SnSi2Ge3 (P3m1), neutral Sn vacancy, 24-atom supercell / DFT-PBEsol / density of states N(E) averaged over approximately EF ± 0.4 eV 0.257 states/eV per atom
CrIBr2, free-standing 2D crystal / WC / electron affinity (EA) 4.49 eV
ordered Sn0.25Si0.25Ge0.5(100) surface (C2/m), H-capped slab of thickness 13.7 Å / PET-MAD-S 1.6 (machine-learned potential) / surface energy γ relative to the bulk crystal and gas-phase H2 0.328 J/m2
Ge2PBr (Pmn21), free-standing 2D crystal, thickness of 2 layers / DFT-r2SCAN / electron affinity (EA) 4.32 eV